- MoO2F2* → MoO2F* + F* on Mo(110) precovered with 10.7 F/nm², 1.12 nm² cell: rev-vdW-DF2 (remark: this method missed its lab check on clean surfaces' barriers; the layer has a lower arrangement that the search missed; the saddle has no imaginary mode on a rigid slab; the layer rearranges into a higher form than its reference, and a lower one may exist; an earlier saddle may be higher) E_TS relative to the gas-phase reactant -2.95 eV, transition-state energy relative to that on the clean surface, both referenced to the gas phase 0.66 eV